When [Sn(HO2)(OH)4(H2O)]- (solvent: water) (octahedral, singlet, ligand bound by 1 O, protonated at O; ligand, in any protonation state: peroxide) is calculated with B3LYP-D4/C-PCM with no outer waters, the distance between tin and the coordinating oxygen of the ligand is 2.122 Å, the shortest Sn–O(hydroxo) bond distance is 2.038 Å, the longest Sn–OH bond length is 2.079 Å and the Sn–Ow bond distance is 2.365 Å.

When aqueous-phase [Sn(H3SiO4)(H2O)4]+ (roughly square pyramidal, singlet, ligand bound by 1 O, protonated at O ×3; ligand, in any protonation state: silicate) is calculated with B3LYP-D4/C-PCM with no outer waters, the distance between tin and the coordinating oxygen of the ligand is 2.110 Å, the shortest Sn–Ow bond distance is 2.340 Å and the maximum Sn–O distance to coordinated water is 2.886 Å.